Simulation summary

| formula | system | theory | remark | result |
|---|---|---|---|---|
| amorphous oxide of In and Zn in the atomic ratio 5:1 | O atom (bonded to 4 In at 2.09 to 2.39 Å), pristine, quenched model 2 | LAK on r²SCAN geometries | such values missed their lab check; a learned potential made the glass | C_Q (e²qQ/h) of ¹⁷O -0.89 MHz |
| shorted parallel-plate capacitor made of (0001)-oriented WZ Al0.67Sc0.33N and (111)-oriented, titanium-terminated TiN electrodes | 8 cation planes thick, ordered alloy with zigzag chains of the rarer cation, rock-salt TiN strained to fit the film, abrupt single-domain model, with 2/3 N added for each outermost cation at its top interface, polarized away from the top interface | PBEsol with a finer k-mesh on r²SCAN+rVV10 geometries | not checked against measurements; the electrode is strained by up to 5.6%; an electrode reconstructed; includes any change in the interface's reconstruction | energy change on adding nitrogen to the stoichiometric interface from N2 at 0 K, no correction applied -0.88 eV per N added |
| MoOBr on Si-terminated h-MoSi2(10-11) | - | optB88-vdW//rev-vdW-DF2 | the same calculation in rev-vdW-DF2 missed its lab check on binding energies | Gibbs free energy change on adsorption (harmonic) at 200 °C and 10 Pa -3.98 eV; Gibbs free energy change on adsorption (harmonic) at 300 °C and 10 Pa -3.67 eV; Gibbs free energy change on adsorption (harmonic) at 400 °C and 10 Pa -3.37 eV |
| isolated Zn⁰–Hg⁰ atom pair | putative electronic ground state | scalar-relativistic r²SCAN | - | highest occupied molecular orbital (HOMO) energy at r = 0.35 Å -3.60 eV; highest occupied molecular orbital (HOMO) energy at r = 0.4 Å -3.97 eV; highest occupied molecular orbital (HOMO) energy at r = 0.45 Å -4.48 eV; highest occupied molecular orbital (HOMO) energy at r = 0.5 Å -4.11 eV; highest occupied molecular orbital (HOMO) energy at r = 0.6 Å -4.18 eV; highest occupied molecular orbital (HOMO) energy at r = 0.7 Å -4.74 eV |
| amorphous In-Ga-Zn-O (In:Ga:Zn = 4:2:3) | O atom (bonded to 2 In and 1 Ga; 3.37 Å from the defect) at an O vacancy (charge +2; the missing O was bonded to 2 In, 1 Ga and 1 Zn; nearest metals Ga at 2.0 Å, In at 2.1 Å, In at 2.5 Å, Zn at 2.6 Å and Zn at 3.2 Å) | r²SCAN | not checked against measurements; a learned potential made the glass; without the cell's charged background, about 0.2 eV higher per unit of positive charge; with the core hole its sign may differ | initial-state chemical shift of the O 1s binding energy from its mean in the defect-free film 0.26 eV; O 1s BE shift (initial state only, same atom, defective minus pristine) 0.11 eV |
| interstitial O in amorphous Ga-Zn-O with an Ga/Zn atomic ratio of 1/5 | peroxide dumbbell when relaxed at charge 0, O–Zn bonds of 1.93/2.08 Å at one end and 1.94/1.98 Å at the other, ε_F at CBM, vs. ½O2 | r²SCAN | a learned potential made the glass; not checked against measurements, and a related check on crystals missed; a single hole may be bound too weakly; one site in one model; a lower form of another sort isn't counted; the holes would rather be in the valence band | charged-state formation energy (q = -1) 0.21 eV |
| gaseous BH(AsH3) | name: (arsine)hydridoboron | ωB97M-V//ωB97X-D3(BJ) | not checked against measurements | anion vertical detachment energy (after anion rearrangement) 0.72 eV |
| Si-I | nearest-neighbor H_{i}–S_{Si} pair, total magnetic moment 0 μB for q = +1 and 1 μB for q = 0 | DD-r²SCAN | depends on the cell's size | donor level (+1/0) above E_v 1.04 eV; donor level (+1/0) below E_c 0.11 eV |
| β-Si3N4 | C_{N} center, charge 0, spin 1/2, on the N site with 3 Si at a mean 1.73 Å, about C3h symmetry, nucleus: N with 3 Si at 1.73 Å, 2.85 Å from the atom with the most spin, mean of 3 alike | DD-PBE0 on HSE06 geometries | - | ¹⁴N isotropic hyperfine coupling constant -0.92 MHz; ¹⁴N dipolar HFCC A_dip (A∥ = A_iso + 2A_dip) -0.09 MHz; ¹⁴N nuclear quadrupole coupling constant -2.32 MHz; net spin within the atom's Voronoi cell -0.001 electrons |
| gas-phase protolysis Ni(CH2CHCH2)Cp + HCOOH → Ni(CH2CHCH2)(HCOO) + CpH | - | transition-state theory with Eckart tunneling on ωB97M-V//ωB97X-D3(BJ) | this method missed its lab check on rates; part of the path wasn't followed, so the barrier may be higher | log₁₀ reaction probability per collision (100 °C, high-pressure limit) -13.7; log₁₀ reaction probability per collision (200 °C, high-pressure limit) -12.1; log₁₀ reaction probability per collision (300 °C, high-pressure limit) -10.9; log₁₀ reaction probability per collision (400 °C, high-pressure limit) -10.1 |
| diamond-structure Si (Fd-3m) in which Sb replaces 1.85% of the atoms (N_Sb = 9.2×10²⁰ cm⁻³) | periodically repeated neutral dopants, lattice constants fixed at the undoped r2SCAN values, no SOC | HSE06 on r²SCAN geometries | this method missed its lab check | computed dopant-induced band-gap change ΔE_g between host-derived band edges -0.042 eV |
| α-cristobalite SiO2(101) with 2.4 OSiMe3 and 2.4 OH per nm² | Ta atom (bonded to 5 Cl, and to O of the surface) of intact adsorbed TaCl5, coverage 0.61 per nm² | r²SCAN+rVV10 | one of several forms of this termination | shortest Ta–Cl bond length 2.26 angstrom; maximum bond distance r_max(Ta–Cl) 2.36 angstrom; d(Ta–O_surf) 2.28 angstrom; height relative to the topmost heavy atom of the surface before adsorption -1.2 angstrom |